Computed values

We ran RPBE on a 3-atom Rh cluster on TiN(111), with a full layer of O in the places of the next N, and H on one O in three (unreacted with the surface) (remark: the same calculation in r2SCAN+rVV10 missed its lab check; rests on an intact structure that is metastable against reacting with the surface; its magnetic state differs between methods; an idealized termination) and found that its energy of the heaped or upright form less the flat-lying form is -0.91 eV.